First-principles data

At the DFT-PBEsol level, WMo4As4P [Cm, #8] shows a density of states within about 0.2 eV of the Fermi energy of 0.442 states/eV per atom. At the DFT-PBEsol level, rock-salt ZrN [Fm-3m] shows a density of states within about 0.2 eV of the Fermi energy of 0.325 states/eV per atom and a ⟨vF⟩ of 10.39 10⁵ m/s. At the rev-vdW-DF2 level, SbB3N4 [Pmm2, #25] shows an enthalpy of formation of -0.09 eV/atom. According to DFT-PBEsol, Pb2SnZrO6 [P4/mmm, #123] (remark: doubtful) has an orientationally averaged effective hole mass (harmonic average) of 1.614 m_e.